Computed values

Formula	Space group	Method	Computed band gap [eV]
CoNi2Si3	P21/m	DFT (r2SCAN)	0.00